Compound & Space group & Case & Functional & Remark & Result \\
\hline
Ga4TeSeS2 & #156 & +2% [1-100] uniaxial strain & PBE+D3(BJ) & - & strain energy 2.373 meV per atom; uniaxial stress σ (positive in tension) 1.613 GPa \\
spinel cadmium aluminum oxide & Fd-3m & uniaxial strain ∥ [001]: -0.8% & MACE-MPA-0 (machine-learned potential) & - & strain energy 0.183 meV per atom; uniaxial stress σ (positive in tension) -0.666 GPa \\
orthorhombic Ni$_{8}$PtFe$_{3}$ & Pmmm & (100) plane strained biaxially by +3% & PET-OMat-S (machine-learned potential) & - & strain energy 13.79 meV per atom; average in-plane stress (tensile positive) 5.993 GPa \\
monoclinic NbTaLiNaO$_{6}$ & C2 & +2% (100) biaxial strain, out-of-plane dimension fixed & SevenNet-l3i5 (machine-learned potential) & - & strain energy 5.133 meV per atom; average in-plane stress (tensile positive) 2.893 GPa \\
RuNbO4 & Cmmm & +2.4% uniaxial strain along [010], other dimensions held & MACE-MPA-0 (machine-learned potential) & - & strain energy 6.084 meV per atom; uniaxial stress σ (positive in tension) 6.928 GPa \\
CdHgSe2 & P-4m2 & -0.5% biaxial strain in the (001) plane & PBE+D3(BJ) & - & strain energy 0.153 meV per atom; average in-plane stress (tensile positive) -0.171 GPa \\
tetragonal AlScN$_{2}$ & I4$_{1}$/amd & (001) plane strained biaxially by +1.6% & SevenNet-0 (machine-learned potential) & - & strain energy 6.207 meV per atom; average in-plane stress (tensile positive) 5.944 GPa \\
NiPdGeSi & Pm & -2% biaxial strain in the (100) plane & MACE-MPA-0 (machine-learned potential) & - & strain energy 6.861 meV per atom; average in-plane stress (tensile positive) -3.946 GPa \\
AlB2-type HfB2 & P6/mmm & +1.5% uniaxial strain along [0001] & PET-OMat-S (machine-learned potential) & - & strain energy 2.604 meV per atom; uniaxial stress σ (positive in tension) 5.534 GPa \\
cubic perovskite potassium metaniobate & - & uniaxially strained by +2.4% along [111], zero transverse strain & LDA & - & strain energy 7.268 meV per atom; uniaxial stress σ (positive in tension) 7.659 GPa \\
tetragonal Hg$_{4}$CdS$_{5}$ & I-4m2 & uniaxially strained by +4.5% along [110], zero transverse strain & GGA-PBE & - & strain energy 9.770 meV per atom; uniaxial stress σ (positive in tension) 2.654 GPa \\
trigonal Sn$_{2}$NbS$_{3}$Se$_{3}$ & P3m1 & -4.5% (0001) biaxial strain, out-of-plane dimension fixed & r²SCAN+rVV10 & doubtful: it includes the strain energy of another functional's geometry & strain energy 78.44 meV per atom \\
trigonal MoW$_{2}$S$_{6}$ & P3m1 & (0001) plane strained biaxially by -3% & rVV10 & - & strain energy 29.48 meV per atom; average in-plane stress (tensile positive) -8.871 GPa \\
InGaZnO4 & R3m & -3.6% uniaxial strain along [0001] & GGA-PBEsol & - & strain energy 8.577 meV per atom; uniaxial stress σ (positive in tension) -6.202 GPa \\
Pb3Sn3STe5 & Pmmm & +1.5% uniaxial strain along [001], other dimensions held & PET-OMAD-S (machine-learned potential) & - & strain energy 1.557 meV per atom; uniaxial stress σ (positive in tension) 1.043 GPa \\
monoclinic MoWO$_{6}$ & P2$_{1}$/m & (001) plane strained biaxially by -1.5% & SevenNet-0 (machine-learned potential) & - & strain energy 4.366 meV per atom; average in-plane stress (tensile positive) -3.318 GPa \\
triclinic Sb$_{4}$SeTe$_{5}$ & P1 & (010) plane strained biaxially by +0.5% & SevenNet-0+D3(BJ) (machine-learned potential) & - & strain energy 0.193 meV per atom; average in-plane stress (tensile positive) 0.199 GPa \\
NiAuSn8 & C222 & -1% biaxial strain in the (001) plane & SevenNet-l3i5 (machine-learned potential) & - & strain energy 0.870 meV per atom; average in-plane stress (tensile positive) -0.585 GPa \\
4H-carborundum & - & (0001) plane strained biaxially by -2.4% & revPBE & - & strain energy 24.15 meV per atom; average in-plane stress (tensile positive) -15.05 GPa \\
monoclinic Sn$_{4}$Se$_{5}$S$_{3}$ & Cm & (010) plane strained biaxially by +2% & GGA-PBEsol & - & strain energy 4.728 meV per atom; average in-plane stress (tensile positive) 1.500 GPa \\
epsilon-InSe & P-6m2 & -2.4% biaxial strain in the (0001) plane, other dimensions held & PBE+D3(BJ) & - & strain energy 9.549 meV per atom; average in-plane stress (tensile positive) -2.271 GPa \\
Au3Cu5Sn8 & Pm & +3% uniaxial strain along [001], other dimensions held & PET-OMat-S (machine-learned potential) & - & strain energy 6.536 meV per atom; uniaxial stress σ (positive in tension) 3.153 GPa \\
rhombohedral Zn$_{5}$SSe$_{2}$Te$_{2}$ & R3m & uniaxial strain ∥ [11-20]: -1.2% & PET-MAD-S 1.6 (machine-learned potential) & - & strain energy 0.883 meV per atom; uniaxial stress σ (positive in tension) -0.943 GPa \\
orthorhombic distrontium copper trioxide (Sr$_{2}$CuO$_{3}$) & Immm & uniaxial strain ∥ [010]: +1.5% & SevenNet-0 (machine-learned potential) & - & strain energy 1.372 meV per atom; uniaxial stress σ (positive in tension) 1.960 GPa \\